Calculated properties

r²SCAN, under hydrostatic pressure predicts that sodium tetrafluoroaurate(III) (P4/mbm, #127) has a bulk modulus from hydrostatic compression of 37 GPa.
r²SCAN, under hydrostatic pressure predicts that WTeO6 (R-3, #148) has a bulk modulus from hydrostatic compression of 71 GPa.
r²SCAN, under hydrostatic pressure gives LuGaF6 (R-3) a bulk modulus from hydrostatic compression of 10 GPa.
r²SCAN, under hydrostatic pressure gives Li5OBr3 (Immm, #71) a bulk modulus from hydrostatic compression of 33 GPa.